Calculations on MgPdSi (001) (P21/c) (top layer Pd, then Mg) with r²SCAN yield a directionally averaged tensile surface stress of 1.3 N/m.
Calculations on O vacancy in alpha-SrSiO3 (C2/c) (site 8f at 0.22 0.41 0.38) with r2SCAN with HSE06 band edges (remark: further charges may be stable) yield an emission FWHM at room temperature for electron capture in charge state +1 of 0.80 eV.
Calculations on K3Ho(PO4)2 (100) (P21/m) (top layer half a layer of K, then O, from the bulk band edges) with r²SCAN (remark: 4f levels left out) yield an E_vac − E_CBM of -1.44 eV.
Calculations on a Ge substitutional on P in SrP2 (P21/c) (site 4e at 0.43 0.6 0.28) with r2SCAN with HSE06 band edges yield a charge-state transition level (0/+1) referenced to the VBM of 0.29 eV, a charge-state transition level (0/+1) under the CBM of 1.16 eV, a charge-state transition level (−1/0) referenced to the VBM of 0.75 eV and a charge-state transition level (−1/0) under the CBM of 0.70 eV.
With r2SCAN with HSE06 band edges, we obtain for interstitial N in ordered Ga0.25Al0.75N (Cm) a number of unpaired electrons per defect of charge +3 of 0.00, a number of unpaired electrons per defect of charge +2 of 1, a number of unpaired electrons per defect of charge +1 of 2, a number of unpaired electrons per defect of charge 0 of 1 and a number of unpaired electrons per defect of charge -1 of 0.00.
With r2SCAN with HSE06 band edges, we obtain for a F substitutional on O in double perovskite strontium yttrium tantalate (site 4e at 0.18 0.02 0.27, in the growth that favours it most) (remark: further charges may be stable) a defect formation energy of the +1 charge state for EF at the valence band edge of -3.50 eV and a defect formation energy of the 0 charge state for EF at the valence band edge of 1.42 eV.
With r2SCAN+rVV10 on a learned potential's paths, we obtain for S vacancy migration in bismuthinite (bismuth(III) sulfide) (ion charge: -2, path: the easiest that leads in all three directions) a migration energy for three-dimensional diffusion of 0.74 eV.
Calculations on the (001) surface of YPd5Ga2 (I4/mmm) (ending in Ga over 2 Pd) with r²SCAN yield a surface energy per unit area of 1.52 J m-2.
With PBE0, we obtain for a Cl substitutional on O neighboring a Sn substitutional on Zn in wurtzite zinc(II) oxide a charge-state transition level (+1/+3) referenced to the VBM of 2.39 eV.
With r²SCAN, we obtain for Na3Ca3InP4 (11-20) (P63mc) (top layer Na (out of NaCa), then P, Ca (out of NaCa) and NaCaInP2) a surface energy per unit area of 0.54 J m-2.
Calculations on a vanadium substitutional on Zn in Ba2ZnBi2 (Ibam) with HSE06 yield a charge-state transition level (0/+1) referenced to the VBM of 0.11 eV and a charge-state transition level (0/+1) under the CBM of 0.44 eV.
With r2SCAN with HSE06 band edges, we obtain for Zn on the Si site in chalcopyrite zinc silicon phosphide (in the growth that favours it most) a formation energy (EF = Eg/2) of 0.89 eV.